Computed values

Calculations on SrAu4Al8Si [P4mm] with r2SCAN meta-GGA yield a mean Bader basin volume V_Bader of Sr of 18.1 Å^3, a mean Bader basin volume V_Bader of Au of 37.4 Å^3, a mean Bader basin volume V_Bader of Al of 8.3 Å^3 and a mean Bader basin volume V_Bader of Si of 29.8 Å^3.
With r2SCAN meta-GGA, we obtain for Nb3Ag [Cmmm] a mean atomic volume of 18 Å3/atom.
Calculations on Mg2Cu5Ga4 [Fmmm] with r2SCAN meta-GGA yield an EFG Vzz (Mg) of 1.70 ×10²¹ V/m², an asymmetry parameter η of the Mg EFG tensor of 0.23, a Mg quadrupolar coupling magnitude of 8.19 MHz, a maximum magnesium nuclear quadrupole resonance (NQR) frequency of 2.43 MHz, an EFG Vzz (Ga) of -8.44 ×10²¹ V/m² and an asymmetry parameter η of the Ga EFG tensor of 0.31.
With r2SCAN meta-GGA, we obtain for Zr6RhIn [R-3] (remark: metallic, and in good metals electrons carry most of the heat) a K/μ of 2.04, a longitudinal sound velocity of 4.67 km s⁻¹, a transverse elastic wave velocity vt of 2.54 km s⁻¹, an average speed of sound of 2.84 km s⁻¹, a θD of 304 K and a theoretical minimum κL of 0.70 W m⁻¹ K⁻¹.
With r2SCAN meta-GGA, we obtain for Y2RuSn2 [C2/m] an interband ε2 at 3 eV of 12 and an interband ε2 at 5 eV of 8.7.
With r²SCAN+rVV10, we obtain for KAc5S8 [I-4] a nearest-neighbour Ac–S distance of 2.99 Å and a nearest-neighbour K–S distance of 3.13 Å.
With HSE06 hybrid DFT, we obtain for AgFeCl3 [C2/m] a highest Fe on-site moment magnitude within atom-centered spheres of 3.58 μ_B.
With r2SCAN meta-GGA, we obtain for ZrVAl [Amm2] a ρλ figure of merit along the worst transport axis of 47.5 ×10⁻¹⁶ Ω m².
Calculations on LaTaN2 [Pnma] with r2SCAN meta-GGA yield a mean atomic volume of 14 Å3/atom.
Calculations on TiIn [Pmma] with r2SCAN meta-GGA yield an In quadrupolar coupling magnitude of 94.9 MHz and a maximum indium nuclear quadrupole resonance (NQR) frequency of 15.3 MHz.
With r2SCAN meta-GGA, we obtain for Y3Rh2Ga3 [Cmcm] a color coordinate L* of 77, a redness (a*) of 2, a CIELAB b* of 5 and a chroma C* of 6.
Calculations on LiTl3Zr2S6 [C2/m] with r2SCAN meta-GGA yield a distance to the convex hull of 9 meV per atom, a crystal binding energy relative to isolated atoms of 4.39 eV atom⁻¹, a volumetric mass density of 5.87 g/cm^3 and a formation energy per atom including spin-orbit coupling of -1.273 eV atom⁻¹.